| formula | space group | system | functional | remark | result |
|---|---|---|---|---|---|
| CeSF | P4/nmm | (001) biaxial strain, ε = +1.5% | OFR2 | - | magnetic moment 0.33 μB per atom |
| LaTlS2 | R-3m | - | MACE-MPA-0 (machine-learned potential) | - | volume 29.9 Å³/atom |
| Zr4Ti2WBi | Amm2 | - | HSE06 | - | formation energy per atom 0.00 eV atom⁻¹ |
| C12H9NOS2 | P21/c | at 1 GPa | r2SCAN+D3(BJ) | doubtful: the cell isn't fully relaxed | harmonic mean of the directional hole effective masses 1.636 m₀ |
| Ni2Mo2AgCu3 | P4mm | - | PET-OMat-S (machine-learned potential) | - | modulus of rigidity (Hill average) 63.67 GPa; Hill Young's modulus EH 169.0 GPa; C11 300.7 GPa; C12 87.24 GPa; C13 125.9 GPa; C33 200.1 GPa |
| Fe3Pd5 | Cmmm | AFM, alternating (100) planes | LAK | - | electronic density of states near the Fermi level (within about 0.4 eV) 0.620 states/eV per atom; highest spin moment of any atom 3.509 Bohr magnetons |
| MnFe9CoPt | I4/mmm | ordered I4/mmm structure with 100% unlike-atom pairs | MACE-MPA-0 (machine-learned potential) | - | bulk elastic modulus 179 GPa |
| MnSnS3 | P21/m | spins alternating (010) planes | HSE06 | doubtful: it includes the strain energy of another functional's geometry | energy difference ΔE with respect to the ferromagnetically initialised state -13.37 meV per Mn atom |
| CH4N2Se | P21212 | - | optB88-vdW | doubtful | harmonic mean of the directional hole effective masses 1.283 m₀ |
| CaRhC | P42/mmc | - | PBEsol | doubtful | power reflection coefficient at 589 nm 63.29 %; n(589 nm) 1.606; optical constant k at λ = 589 nm 3.272 |
| ordered Hf0.5Zr0.5S1.75Se0.25 | P3m1 | - | HSE06+D3 | - | lattice parameter along the a axis 3.652 Å; length of lattice vector c 24.24 Å; crystal density 4.999 g/cm3; average nearest-neighbour interatomic distance 2.555 Å; smallest first-neighbour distance of zirconium 2.540 Å; d_max from Zr to its first coordination shell 2.671 Å |
| Cu4Zn5 | I4/mmm | +2% biaxial strain in (001), no Poisson relaxation | PET-MAD-S 1.6 (machine-learned potential) | doubtful: it relaxed to a cell whose proportions differ from the given one's by over 8% | energy relative to the unstrained structure 6.677 meV per atom; average of the two in-plane principal stresses (tension taken as positive) 4.024 GPa |
| Ca4Zn2As2BiSb | Cm | - | r2SCAN | - | average distance from the Zn site to its 4 nearest neighbors 2.708 Å |
| Cr2Ni2AgAu3 | Fmmm | - | BEEF-vdW | - | electronic density of states near the Fermi level (within about 0.2 eV) 0.810 states/eV per atom; spin polarisation near the Fermi level 63.78 %; highest spin moment of any atom 3.621 Bohr magnetons |
| TaS2H | R3m | - | rMS-RPBEl | - | calculated direct band gap 2.276 eV |
| Cs2Sr2STe2 | C2/m | - | r2SCAN | - | crystal density 3.677 g/cm3; average nearest-neighbour interatomic distance 3.149 Å; lattice parameter along the a axis 16.74 Å; lattice constant b 5.160 Å; length of lattice vector c 8.942 Å; cell angle beta (conventional cell) 121.6 ° |
| TiTaO4 | I41/a | at 20 GPa | MACE-MPA-0 (machine-learned potential) | - | volume 9.6 Å³/atom |
| Ti2FeN | P63/mmc | - | PBEsol+SOC | - | magnetic moment 0.14 μB per atom |
| Co2PtCu | P4mm | - | EAM (force field) | - | bulk elastic modulus 173 GPa |
| chalcopyrite CdSnAs2 | - | under uniaxial strain of +1% in the [100] direction | optPBE-vdW | - | energy relative to the unstrained structure 0.317 meV per atom; uniaxial stress σ (positive in tension) 0.381 GPa |
| Rb3NbO4 | I-42m | - | SevenNet-l3i5+D3(BJ) (machine-learned potential) | - | modulus of rigidity (Hill average) 7.01 GPa; Hill Young's modulus EH 19.70 GPa; C11 46.39 GPa; C12 30.47 GPa; C13 30.45 GPa; C33 37.51 GPa |
| Co5Ge | P-3m1 | at 5 GPa | r2SCAN | - | lattice parameter along the a axis 3.965 Å; length of lattice vector c 4.872 Å; crystal density 9.194 g/cm3; average nearest-neighbour interatomic distance 2.403 Å; smallest first-neighbour distance of germanium 2.424 Å; d_max from Ge to its first coordination shell 2.436 Å |
| N | Immm | at 3 GPa | rev-vdW-DF2 | doubtful | harmonic mean of the directional hole effective masses 3.728 m₀ |
| Hf4NbWN6 | Amm2 | - | PET-OMat-S (machine-learned potential) | - | modulus of rigidity (Hill average) 152.5 GPa; Hill Young's modulus EH 387.8 GPa; ν (Hill average) 0.272; polycrystalline P-wave velocity 6.072 km s⁻¹; transverse acoustic velocity vT in polycrystalline form 3.399 km s⁻¹; Debye temperature from elastic wave velocities 502.4 K |